Calculations on a free-standing (01-12) film of 8 cation layers cut from α (corundum, R-3c) Al2O3 (indexed on a 4.8 × 4.8 × 13.0 Å cell, with 1 × (O replaced by 2 Cl) on each face per 24 Å² cell) with r2SCAN+rVV10 (remark: not checked against measurements) yield a layer-averaged bond length for cation layer 1 (layer 1 outermost, both faces averaged) of 1.994 Å, a layer-averaged bond length for cation layer 2 (layer 1 outermost, both faces averaged) of 1.844 Å, a layer-averaged bond length for cation layer 3 (layer 1 outermost, both faces averaged) of 1.895 Å and a layer-averaged bond length for cation layer 4 (layer 1 outermost, both faces averaged) of 1.900 Å.

With HISS, we obtain for V_Si near the Si4O5N2/Si(001) interface (Δz = 7.7 Å into Si from interface 1, site with coordination 4 (all Si)) (remark: one site in one model; one charge is only metastable; a nearby site is lower; a lower state of another sort isn't counted; the same calculation in HSE06 missed its lab check) a (+2/+1) charge transition level above the Si VBM of -0.08 eV.

Calculations on the reaction ZnEt2 → ZnEt* + Et* (dissociative adsorption) on clean Pd(111) (1.05 nm² simulation cell) with r2SCAN+rVV10 (remark: not checked against measurements; r2SCAN+rVV10's magnetism here may be an artefact) yield a product energy referenced to the separated reactants of -2.45 eV and a reaction energy relative to the separated reactants, product at the best site found of -2.71 eV.

Calculations on the clean Rh(100) surface after uptake of 0.9 Br atoms/nm² (in-plane supercell area: 1.15 nm2) with r2SCAN+rVV10 (remark: its electronic state is in doubt; this method missed its lab check on level shifts) yield a work function (WF) of 5.08 eV and a work function shift with respect to the unmodified surface of -0.13 eV.

With ωB97M-V//r2SCAN+rVV10, we obtain for a neutral Pb atom on Si's site in Br-covered Si(001)-2×1 (2.36 nm² cell) (remark: r2SCAN+rVV10 missed its lab check) an energy of the atom in the sixth layer relative to the ninth layer of -0.01 eV.

With HSE06-D3(BJ)//r2SCAN+rVV10, we obtain for the reaction O-SnBr3* + H2O → O-SnBr2(OH)* + HBr (co-reactant's ligand exchange; following O-H* + SnBr4 → O-SnBr3* + HBr; the grafted Sn is bonded to one O and one OH of the surface) on hydroxylated (0001) surface of wurtzite-type ZnO, bearing 5.6 bridging OH groups per square nanometre (1.08 nm² simulation cell) (remark: not checked against measurements; other bonds change too; the polar slab has an unscreened field; the reference surface relaxed to a lower form) an energy of reaction between isolated reactants and isolated products of 0.79 eV.

Calculations on an O atom (bonded to 1 In, 1 Ga and 2 Zn; 2.81 Å from the defect) at interstitial H (charge -1; as H on metal; nearest metals In at 1.9 Å, Ga at 1.9 Å, Zn at 2.6 Å, Ga at 2.8 Å and Zn at 3.1 Å) in amorphous In-Ga-Zn-O (In:Ga:Zn = 1:4:1) with LAK on r2SCAN geometries (remark: such values missed their lab check; a learned potential made the glass; usually not the lowest form at this charge; includes a lasting rearrangement of the glass; the sign means little, as η is near 1) yield a ¹⁷O NMR quadrupolar coupling parameter C_Q of 1.80 MHz.

Calculations on a substitutional nitrogen impurity (N_O) in an amorphous oxide of In and Ga in the atomic ratio 1:5 (3-fold O site, pre-defect bonds to Ga of 1.84/1.91/1.95 Å) with HISS (remark: a learned potential made the glass; not checked against measurements, and a related check on crystals missed; a single hole may be bound too weakly; one site in one model) yield an effective U parameter (correlation energy) of 0.14 eV.

With DD-PBE0, we obtain for one F atom replacing one O atom in a-InGaZnO4 (O site originally coordinated by Ga (1.89 Å), two Zn (2.07 and 2.15 Å) and In (2.13 Å)) (remark: a learned potential made the glass; not checked against measurements; one site in one model) a Fermi level, counted upwards from the conduction band minimum, at which the ion takes two electrons and parts into a neutral O vacancy and a distant ion (charge +1) of 0.27 eV.

Calculations on Pd adatom at a close-packed Nb(110) step with transition-state theory on r2SCAN+rVV10 with PBEsol's prefactor (remark: this method missed its lab check on barriers; the program warned about an electronic state; the slab's magnetism may be an artefact) yield a per-path rate constant for interlayer hopping down the step at 25 °C of 7.4e-06 s⁻¹, a per-path rate constant for interlayer hopping down the step at 100 °C of 0.023 s⁻¹, a per-path rate constant for interlayer hopping down the step at 250 °C of 210 s⁻¹ and a per-path rate constant for interlayer hopping down the step at 400 °C of 34000 s⁻¹.

Calculations on an O atom (bonded to 1 In, 1 Ga and 2 Zn; 2.64 Å from the defect) at an O vacancy with two H 3.6 and 3.9 Å away (charge +2; as one H on metal and a hydroxyl; the missing O was bonded to 1 In and 3 Zn; the metals nearest to the vacant site are Zn at 1.7 Å, Zn at 2.2 Å, Zn at 2.2 Å, In at 2.5 Å and Zn at 3.0 Å) in amorphous In-Ga-Zn-O (In:Ga:Zn = 2:1:3) with LAK on r2SCAN geometries (remark: such values missed their lab check; a learned potential made the glass) yield a ¹⁷O NMR quadrupolar coupling parameter C_Q of 3.14 MHz.

Calculations on B on Mg's site next to N on O's site in MgO (space group Fm-3m) (charge -2, C4v symmetry) with RPBE at r2SCAN's lattice yield a B–N bond length at the defect of 1.354 Å.